Calculated properties

With r2SCAN with spin–orbit coupling, we obtain for mobile electrons in Bi2 Ge1 Te4 (No. 166) (remark: The undoped crystal's own electrons and holes change the coefficient by 10 μV/K or more up to 10¹⁸ per cm³ at 300 K, up to 10¹⁹ at 600 K and up to 10²⁰ at 900 K, and the second set's often at heavier doping and lower temperature too. Those values, of which some even have their sign reversed, hang on the gap, and on giving electrons and holes the same relaxation time. r2SCAN usually makes a gap too narrow. HSE06 gives these bands a gap of 0.07 eV) a maximum power factor divided by relaxation time at 300 K of 3.2 ×10¹⁰ W/(m K² s), a maximum power factor divided by relaxation time at 600 K of 24 ×10¹⁰ W/(m K² s) and a maximum power factor divided by relaxation time at 900 K of 52 ×10¹⁰ W/(m K² s).
With r2SCAN, we obtain for ordered In0.125Ga0.875N (No. 8) (remark: signs depend on the cell's orientation) an electro-optical coefficient r23 of 0.11 pm/V, an electro-optical coefficient r33 of -0.10 pm/V, an electro-optical coefficient r13 of 0.03 pm/V and an electro-optical coefficient r51 of 0.01 pm/V.
With r2SCAN, we obtain for Al1 Ca1 F6 Li1 (No. 163) a low-frequency dielectric constant of 6.
Calculations on N6 Sc1 Y5 (No. 12) (temperature: 300 K) with r2SCAN yield a phonon frequency below which 50% of the heat is carried of 89 cm⁻¹ and a phonon frequency below which 90% of the heat is carried of 242 cm⁻¹.